Calculated properties

- PtCdAg2 [P-6m2, hexagonal]: r²SCAN c-axis ρe-ph at 300 K 8.562 micro-ohm cm, electron mean free path λ (300 K) 20.60 nm